DFT results

formula, space group, case, theory, result, measured
Ca2Nb2O7, Fd-3m, -, r²SCAN+rVV10, shear modulus μ 102 GPa; Young modulus 251 GPa, -
Zn2Ge3O8, "P4332, cubic", -, "derived from HSE06, and from the study of self-trapping (r²SCAN, with the carrier's self-interaction removed), with any spin-orbit correction", "calculated bandgap with any SOC correction, minus the depth of the hole polaron level 2.76 eV", -
alpha-PbO2-type GeO2, Pbcn, -, r2SCAN, shear modulus μ 148 GPa; Young modulus 375 GPa, "GeO2 (amorphous): shear modulus = 18.7 GPa (glass, listed for glass transition range); GeO2 (amorphous, vitreous): Young's modulus = 43.3 GPa (298 K)"
pyrochlore lanthanum stannate, -, Vac_O^×, r²SCANh, ΔM_tot per vacancy 0.00 μB, -
alpha-PbO, P4/nmm, -, r²SCAN+rVV10, ΔE_f -1.27 eV per atom, "formation enthalpy = -217.3 kJ/mol (litharge, 298 K)"
Cu2ZnSiSe2S2, "Pc, monoclinic", -, HSE06, calculated minimum direct energy gap 2.54 eV; calculated SOC-corrected band gap 2.51 eV, -
KHTeOF4, "P21, monoclinic", (0 0 1) face, r²SCAN+rVV10, VBM depth below vacuum 7.69 eV, -
KSbCl4, P2/c, (010) surface, r²SCAN+rVV10, semilocal electron affinity χ = E_vac − E_C 3.35 eV; depth of the valence band maximum below the vacuum level in semilocal DFT 6.93 eV, -
Nb7Ru6B8, P6/m, -, r2SCAN, magnetic moment per atom 0.00 μB/atom, -
AgMg2InTe4, "I-42m, tetragonal", Si_Te, "the study of a defect (r²SCAN+rVV10, along one configuration coordinate)", full width at half-maximum (FWHM) of the defect-related PL band at 300 K 0.27 eV; Huang-Rhys factor of the defect 12.1, -
SnSi2O6, "C2/c, monoclinic", -, r2SCAN, ΔE_f -2.58 eV per atom, -
Sc4ZrN4, R-3m, (10-17) surface, r2SCAN, work function Φ 2.64 eV, -